Computed values

At the transition-state theory on r2SCAN+rVV10 level, the reaction O-Hf(NMe2)3* → O-HfH(NMe2)2* + MeN=CH2 (β-hydride elimination; following O-H* + Hf(NMe2)4 → O-Hf(NMe2)3* + HNMe2; the grafted Hf is bonded to two O of the surface) on hydroxylated HfO2 (monoclinic) (-111), 2.3 terminal + 2.3 bridging OH/nm^2 (periodic surface cell, 1.31 nm²) (remark: not checked against measurements; the products lie above the transition state; the saddle may be that of another motion) shows a log10 of the rate coefficient for crossing the barrier, in s⁻¹, at 100 °C of -12.4, a log10 of the rate coefficient for crossing the barrier, in s⁻¹, at 200 °C of -7.1, a log10 of the rate coefficient for crossing the barrier, in s⁻¹, at 300 °C of -3.7 and a log10 of the rate coefficient for crossing the barrier, in s⁻¹, at 400 °C of -1.3.
At the transition-state theory on RPBE//r2SCAN+rVV10 level, the reaction H* + H* → H2(g) (recombinative desorption) at neighbouring atoms of two dimers in one row (Ge-H and Ge-H) on H-covered Ge(001)-2×1 (periodic surface cell, 2.56 nm²) (remark: r2SCAN+rVV10 missed its lab check on barriers) shows a log10 of the rate coefficient for crossing the barrier, in s⁻¹, at 300 °C of 1.3, a log10 of the rate coefficient for crossing the barrier, in s⁻¹, at 400 °C of 3.1 and a log10 of the rate coefficient for crossing the barrier, in s⁻¹, at 500 °C of 4.4.
At the transition-state theory on rev-vdW-DF2//r2SCAN+rVV10 level, the reaction O-HfBr3* + H2O → O-HfBr2(OH)* + HBr (co-reactant's ligand exchange; following O-H* + HfBr4 → O-HfBr3* + HBr; the grafted Hf is bonded to one O and one OH of the surface) on α-cristobalite SiO2(101) surface with a single-silanol density of 4.9 nm⁻² (periodic surface cell, 1.63 nm²) (remark: r2SCAN+rVV10 missed its lab check on barriers; the products lie above the transition state) shows a log10 of the rate coefficient in s⁻¹ for crossing the barrier out of the adsorbed state at 400 °C of 7.9.
According to transition-state theory on rev-vdW-DF2//r2SCAN+rVV10, the reaction C (second layer) + Si (top layer) → C (top layer) + Si (second layer) (direct exchange between the top two layers; the two bonded atoms swap places directly, with no adatom or vacancy to help) on chlorine-terminated Si(001)-2×1 surface, in-plane strain +1.5% (positive = tensile) (periodic surface cell, 2.44 nm²) (remark: not checked against measurements) has a log10 of the rate coefficient for crossing the barrier, in s⁻¹, at 400 °C of -7.1, a log10 of the rate coefficient for crossing the barrier, in s⁻¹, at 600 °C of -2.4, a log10 of the rate coefficient for crossing the barrier, in s⁻¹, at 800 °C of 0.5 and a log10 of the rate coefficient for crossing the barrier, in s⁻¹, at 1000 °C of 2.5.
According to transition-state theory on HSE06-D3(BJ)//r2SCAN+rVV10, the reaction N-SiH2I* + NH3 → N-SiH2(NH2)* + HI (co-reactant's ligand exchange; following N-H* + SiH2I2 → N-SiH2I* + HI; the grafted Si is bonded to one NH of the surface) on β-Si3N4(0001) surface with 6.0 NH2/nm² and 6.0 NH/nm² (periodic surface cell, 1.50 nm²) (remark: r2SCAN+rVV10 missed its lab check on barriers; the products lie above the transition state) has a log10 of the rate coefficient in s⁻¹ for crossing the barrier out of the adsorbed state at 300 °C of 7.5 and a log10 of the rate coefficient in s⁻¹ for crossing the barrier out of the adsorbed state at 400 °C of 8.1.
At the transition-state theory on r2SCAN+rVV10 level, the reaction SiCl2(g) + H* → SiHCl2* (insertion in a surface bond) at a surface Si atom on hydrogen-terminated Si(001)-2×1 surface, in-plane strain −1.5% (positive = tensile) (periodic surface cell, 2.29 nm²) (remark: not checked against measurements) shows a log10 of the rate coefficient in s⁻¹ for crossing the barrier out of the adsorbed state at 800 °C of 10.0 and a log10 of the rate coefficient in s⁻¹ for crossing the barrier out of the adsorbed state at 1000 °C of 10.4.
According to transition-state theory on r2SCAN+rVV10, the etch step *MoO2 + *Cl → MoO2Cl(g) (the Mo is an adatom, and takes Cl from the terrace) on Mo(110) with 3.6 Cl per nm² on its terrace (1.12 nm² cell) (remark: not checked against measurements; a higher saddle may lie on the way; the products lie above the transition state) has a log10 of the rate coefficient for barrier crossing in s⁻¹ at 25 °C of 2.6, a log10 of the rate coefficient for barrier crossing in s⁻¹ at 250 °C of 6.9 and a log10 of the rate coefficient for barrier crossing in s⁻¹ at 600 °C of 9.2.
At the transition-state theory on ωB97M-V//r2SCAN+rVV10 level, the etch step *La + *OH + HBr(g) → *La-Br + H2O(g) (HBr turning OH into H2O) on hydroxylated hexagonal La2O3(0001), with 10.0 OH per nm² (1.20 nm^2 surface supercell) (remark: not checked against measurements; a higher saddle may lie on the way; a lower path may exist; the products lie above the transition state; the saddle covers only a later part of the step; the saddle may be that of another motion; the surface has many forms, and lower ones may exist; the surface is metastable, as it has a lower form) shows a lg k from the beginning of the path, k in s⁻¹, at 25 °C of -0.9, a lg k from the beginning of the path, k in s⁻¹, at 250 °C of 5.1 and a lg k from the beginning of the path, k in s⁻¹, at 600 °C of 8.3.
At the transition-state theory on HSE06-D3(BJ)//r2SCAN+rVV10 level, the reaction Be (adatom) + Ga (top layer) → Be (top layer) + Ga (adatom) (an adatom's exchange into the top layer) on adsorbate-free GaP(110) (periodic surface cell, 1.25 nm²) (remark: not checked against measurements) shows a log k (base 10, s⁻¹) relative to an intermediate as the starting state, T = 400 °C of 7.7, a log k (base 10, s⁻¹) relative to an intermediate as the starting state, T = 550 °C of 8.6 and a log k (base 10, s⁻¹) relative to an intermediate as the starting state, T = 700 °C of 9.3.
At the transition-state theory on RPBE//r2SCAN+rVV10 level, the etch step *RuOF + *F → RuOF2(g) (the Ru is an adatom, and takes F from the terrace) on Ru(0001) with 1.0 F per nm² on its terrace (1.01 nm² cell) (remark: not checked against measurements; its electronic state is in doubt; the products lie above the transition state) shows a log10 of the rate coefficient for barrier crossing in s⁻¹ at 25 °C of 4.3, a log10 of the rate coefficient for barrier crossing in s⁻¹ at 250 °C of 7.8 and a log10 of the rate coefficient for barrier crossing in s⁻¹ at 600 °C of 9.7.
According to transition-state theory on rev-vdW-DF2//r2SCAN+rVV10, the etch step *PtCl3 + *Cl → PtCl4(g) (the Pt is an adatom, and takes Cl from the terrace) on Pt(111) with 0.9 Cl per nm² on its terrace (1.07 nm² cell) (remark: not checked against measurements; its electronic state is in doubt; the products lie above the transition state) has a log10 of the rate coefficient for barrier crossing in s⁻¹ at 25 °C of 4.6, a log10 of the rate coefficient for barrier crossing in s⁻¹ at 250 °C of 8.1 and a log10 of the rate coefficient for barrier crossing in s⁻¹ at 600 °C of 9.9.
At the transition-state theory on rev-vdW-DF2//r2SCAN+rVV10 level, the reaction H* + H* → H2(g) (recombinative desorption) at two neighbouring top atoms (N-H and N-H) on H-covered GaN(000-1) (H on three top atoms in four, 1.05 nm² cell) (remark: r2SCAN+rVV10 missed its lab check on barriers; a lower path may exist; a spin crossing wasn't calculated; an unconfirmed saddle; its electronic state is in doubt) shows a log10 of the rate coefficient for crossing the barrier, in s⁻¹, at 700 °C of -10.1, a log10 of the rate coefficient for crossing the barrier, in s⁻¹, at 900 °C of -5.8 and a log10 of the rate coefficient for crossing the barrier, in s⁻¹, at 1100 °C of -2.7.
At the transition-state theory on RPBE//r2SCAN+rVV10 level, the reaction O-MoCl4* + H2O → O-MoCl3(OH)* + HCl (co-reactant's ligand exchange; following O-H* + MoCl5 → O-MoCl4* + HCl; the grafted Mo is bonded to one O of the surface) on hydroxylated α-Al2O3(0001) with 15.3 bridging OH/nm² (periodic surface cell, 1.37 nm²) (remark: r2SCAN+rVV10 missed its lab check on barriers; the products lie above the transition state) shows a log10 of the rate coefficient in s⁻¹ for crossing the barrier out of the adsorbed state at 300 °C of 6.9 and a log10 of the rate coefficient in s⁻¹ for crossing the barrier out of the adsorbed state at 400 °C of 7.7.
At the transition-state theory on HSE06-D3(BJ)//r2SCAN+rVV10 level, the reaction O-H* + WF6 → O-WF5* + HF (first ligand exchange) on amorphous InGaZnO4 with 6.9 OH per nm² (1.16 nm² cell) (remark: r2SCAN+rVV10 missed its lab check on barriers; a lower path may exist; one patch of a glass that a learned potential made; other bonds change too; the products lie above the transition state) shows a log10 of the rate coefficient in s⁻¹ for crossing the barrier out of the adsorbed state at 100 °C of 9.1, a log10 of the rate coefficient in s⁻¹ for crossing the barrier out of the adsorbed state at 200 °C of 10.0, a log10 of the rate coefficient in s⁻¹ for crossing the barrier out of the adsorbed state at 300 °C of 10.5 and a log10 of the rate coefficient in s⁻¹ for crossing the barrier out of the adsorbed state at 400 °C of 10.9.
At the transition-state theory on RPBE//r2SCAN+rVV10 level, the etch step *TiCl3 + *Cl → TiCl4(g) (the Ti is an adatom, and takes Cl from the terrace) on Ti(0001) bearing 5.1 terrace Cl per nm² (1.19 nm^2 surface supercell) (remark: not checked against measurements; its electronic state is in doubt; r2SCAN+rVV10's magnetism here may be an artefact; the products lie above the transition state) shows a log10 of the rate coefficient for barrier crossing in s⁻¹ at 25 °C of 6.9, a log10 of the rate coefficient for barrier crossing in s⁻¹ at 250 °C of 9.5 and a log10 of the rate coefficient for barrier crossing in s⁻¹ at 600 °C of 10.9.
At the transition-state theory on r2SCAN+rVV10 level, the ligand transfer F* + Hhfac → hfac* + HF, which hands hfac to a top Al atom (originally bonded to 6 F) on α-AlF3(01-12) at its sixfold-coordinated site (1.92 nm^2 surface supercell) (remark: this method missed its lab check on barriers) shows a log10 of the unimolecular rate constant in s⁻¹ at 150 °C, adsorbed state to transition state of -2.4, a log10 of the unimolecular rate constant in s⁻¹ at 250 °C, adsorbed state to transition state of 0.6 and a log10 of the unimolecular rate constant in s⁻¹ at 350 °C, adsorbed state to transition state of 2.7.